surface reaction H2O2(ads) → OOH(ads) + H(ads) on Ir(111) precovered with 1.9 ethylcyclopentadienyl groups per nm², supercell area of 1.61 nm² | rev-vdW-DF2 (remark: this method missed its lab check on clean surfaces' barriers) | activation barrier from the adsorbed reactant: 0.37 eV
reaction Rh(acac)3* → Rh(CH3C(O)CHC(CH2)O)(acac)2* + H* on Rh(211) precovered with 5.6 O per nm², 1.78 nm² cell, acac: acetylacetonate | RPBE//rev-vdW-DF2 (remark: the reactant is unbound in this method, so this means little) | activation barrier from the adsorbed reactant: 0.84 eV
conversion of adsorbed CH3CH2OH to adsorbed CH2CH2OH plus adsorbed hydrogen on Ru(0001) covered beforehand by 1.3 hfac per nm², 1.59 nm² cell, hfac: hexafluoroacetylacetonate | rev-vdW-DF2 (remark: this method missed its lab check on clean surfaces' barriers) | activation barrier from the adsorbed reactant: 0.77 eV | reverse activation barrier from the separately adsorbed products: 0.91 eV
reaction Mo(CH2CHCH2)Cp(CO)2* → Mo(CH2CCH2)Cp(CO)2* + H* on Mo(321) precovered with 10.8 H per nm², supercell area of 1.67 nm² | r²SCAN+rVV10//rev-vdW-DF2 (remark: the same calculation in rev-vdW-DF2 missed its lab check on clean surfaces' barriers; an adsorbate's ring lies on the surface, and has nearly left its metal; the barrier may be too low, as DFT didn't follow the whole path) | activation barrier from the adsorbed reactant: 0.25 eV